HfS2Se2Zr (Pm) by HSE06@PBE -> calculated width of the largest electronic gap close to EF 1.465 eV, calculated energy gap between occupied and unoccupied states 1.465 eV
CoNi4Y (Cmmm) by revPBE -> net magnetic moment μ 0.45 Bohr magnetons per atom
ordered Hf0.6Ti0.4N (Immm) by GGA-PBE -> lattice parameter along the a axis 3.144 Å, unit-cell edge length b 4.443 Å, unit cell dimension c 15.72 Å
Se6TiZr2 (C2/m), nanosheet, 2-layer by r2SCAN+D3(BJ) -> electron affinity (EA) 5.40 eV
(110)-oriented Fe3Sn surface (Fm-3m), film 8.4 angstroms in thickness by RPBE -> work function 4.16 eV
Bi2Pt2ScY (P-4m2) by r²SCAN -> calculated energy gap between occupied and unoccupied states 0.000 eV
(010)-oriented Al6As5P surface (Cm), film 12.1 angstroms in thickness by r²SCAN -> electron affinity (EA) 4.25 eV
(11-20)-oriented ordered In0.5Ga0.5As surface (P3m1), film 10.5 angstroms in thickness by SevenNet-l3i5 (machine-learned potential) -> surface energy per unit area 0.41 J/m^2
(11-20)-oriented NiSeTe surface (P3m1), film 5.5 angstroms in thickness by GGA-PBEsol -> work function 4.94 eV
BrGe2P (Pmn2_1) by rev-vdW-DF2 -> volume per atom 23.4 Å3/atom
ordered Sn0.5Ge0.25Si0.25 (C2) by HSE06 -> calculated energy gap 0.26 eV
(10-10)-oriented Al5GaN6 surface (P31m), film 4.7 angstroms in thickness by LDA (remark: doubtful: it includes the strain energy of another functional's geometry) -> surface energy per unit area 2.62 J/m^2
(001)-oriented tetragonal rutile O2V surface, film 7.0 angstroms in thickness by LDA (remark: doubtful) -> work function 4.56 eV [measured: O2V (P21/c): work function = 4.81 eV]
perovskite LaLuO3 by GGA-PBEsol -> lattice parameter along the a axis 5.980 Å, unit-cell edge length b 8.325 Å, unit cell dimension c 5.783 Å
AlLa2O6Y (R-3) by GGA-PBE -> formation energy per atom -3.31 eV per atom
CSi (Cm), point defect Sb_Si (site 6 of 6), substituted fraction x = 1/12 by GGA-PBEsol -> calculated width of the largest electronic gap close to EF 0.368 eV, calculated energy gap between occupied and unoccupied states 0.000 eV [measured: undoped CSi (phase not stated): band gap = 3.0 eV (indirect)]